First-principles data

- La2RhAl (Amm2): DFT (r2SCAN) nearest neighbours (Rh–Al) 2.55 Å, nearest neighbours (La–Rh) 2.70 Å
- orthorhombic Zr$_{2}$Fe$_{2}$Al (Immm): DFT (r2SCAN) largest spin moment within a sphere 1.97 μB
- monoclinic Fe$_{2}$GaCl$_{8}$ (Cm): r2SCAN+U+rVV10 effective density of valence states at 300 K 4.3e+20 per cm³, distance to the next valence band of its spin 0.77 eV, distance to the valence top of the other spin 0.52 eV
- NaMnBi (P4/nmm): r2SCAN+rVV10 electron effective mass 1.10 electron masses
- hexagonal BaSrPd$_{4}$Si$_{2}$ (P$\bar{6}$m2): DFT (r2SCAN) colour CIELAB (L*) 76, colour CIELAB (a*) 10, colour CIELAB (b*) 8, colour CIELAB (C*) 13
- tetragonal TiNbCo$_{2}$ (P4/mmm): DFT (r2SCAN) colour CIELAB (L*) 76, colour CIELAB (a*) 2, colour CIELAB (b*) -2, colour CIELAB (C*) 3
- Na3Sc3UTe8 (R-3m): r2SCAN+rVV10 electron effective mass 3.40 electron masses
- tetragonal Ti$_{2}$Rh$_{2}$In (P4/mbm): DFT (r2SCAN) resistivity times mean free path along worst axis 13.8 ×10⁻¹⁶ Ω m²
- rhombohedral SrCa$_{3}$Rh$_{8}$ (R3m): DFT (r2SCAN) magnetic moment 0.17 μB per atom
- tetragonal Pd$_{9}$Ga$_{2}$Sn (P4/mmm): DFT (r2SCAN) absorption of a small sphere in water (400 to 700 nm) 13 μm²/μm³, absorption of a small sphere in water (700 to 1350 nm) 3.4 μm²/μm³
- cubic Sc$_{4}$RhGa$_{12}$ (Im$\bar{3}$m): DFT (r2SCAN) wavelength (dip in reflectance) 410 nm, reflectance (dip in reflectance) 53 %
- MnVCl6 (P1): r2SCAN+U+rVV10 mean Bader charge (Mn) 1.59 e, mean Bader charge (V) 1.78 e, mean Bader charge (Cl) -0.56 e
- monoclinic K$_{2}$MnP$_{2}$S$_{6}$ (P2$_{1}$/c): r2SCAN+rVV10 gap slope with pressure -122 meV/GPa, calculated gap slope with log volume 2.44 eV, calculated least direct gap slope with log volume 2.20 eV, log moment slope with log volume 0.02, hydrostatic bulk modulus 19.9 GPa
- trigonal SrIn$_{2}$Sn$_{2}$ (P$\bar{3}$m1): DFT (r2SCAN) volume 31.7 Å³ per atom
- orthorhombic La$_{3}$CuO (Pnma): DFT (r2SCAN) elastic constant (C44) 20.9 GPa, elastic constant (C55) 25.1 GPa, elastic constant (C66) 32.3 GPa
- monoclinic Ca$_{2}$MgCl$_{6}$ (C2/m): r2SCAN with spin–orbit coupling valence spin splitting 0.00 meV, valence spin splitting coefficient α 0.00 eV Å, conduction spin splitting 0.00 meV, conduction spin splitting coefficient α 0.00 eV Å
- tetragonal Fr$_{2}$AgCuF$_{6}$ (I4/mmm): DFT (r2SCAN) calculated least direct gap 0.85 eV, calculated band gap with spin-orbit coupling 0.80 eV
- monoclinic Ni$_{2}$Pt$_{6}$Ge (C2/m): DFT (r2SCAN) plasma frequency 3.78 eV, rms Fermi velocity 3.24 ×10⁵ m/s, resistivity times mean free path 13.1 ×10⁻¹⁶ Ω m², lowest plasma frequency 3.46 eV, highest plasma frequency 4.19 eV, resistivity times mean free path along best axis 11.5 ×10⁻¹⁶ Ω m²
- CsLuBeSe3 (Cmcm): r2SCAN+rVV10 shifted to the HSE06 gap refractive index at long wavelengths 2.26, electronic permittivity 5.09, refractive index at 589 nm 2.36, birefringence at long wavelengths 0.098, birefringence at 589 nm 0.135, Abbe number 15
- Ti4AlGe6Si (I-4m2): DFT (r2SCAN) electrons per atom (filled shells, Ti 3d) 3.1, band centre from the Fermi level (filled shells, Ti 3d) -2.01 eV, electrons per atom (filled shells, Al 3p) 2.1, band centre from the Fermi level (filled shells, Al 3p) -4.68 eV, electrons per atom (filled shells, Ge 4s) 1.4, band centre from the Fermi level (filled shells, Ge 4s) -8.99 eV
- cubic MgRhIrIn (F$\bar{4}$3m): DFT (r2SCAN) plasma frequency 6.08 eV, rms Fermi velocity 8.82 ×10⁵ m/s, resistivity times mean free path 11.9 ×10⁻¹⁶ Ω m²
- Sr4Te3S (P2/c): r2SCAN+rVV10 hole mass (at 8° from c) 0.49 m_e, hole mass (along b) 0.85 m_e, hole mass (at 8° from the normal to the bc plane) 0.89 m_e
- tetragonal La$_{2}$GaTe (P4/mmm): r2SCAN+rVV10 electrons per atom (filled shells, Ga 4p) 2.1, band centre from the Fermi level (filled shells, Ga 4p) -0.66 eV, electrons per atom (filled shells, Te 5s) 1.5, band centre from the Fermi level (filled shells, Te 5s) -11.59 eV, electrons per atom (filled shells, Te 5p) 4.3, band centre from the Fermi level (filled shells, Te 5p) -3.36 eV
- TaNiPd (Cmcm): DFT (r2SCAN) unscreened plasma energy of free electrons 4.39 eV, least unscreened plasma energy over polarisations 2.83 eV, lowest plasmon 12.43 eV, sunlight absorbed by an opaque piece 43 %, daylight through a 10 nm film 19 %, width of hyperbolic range 0.00 eV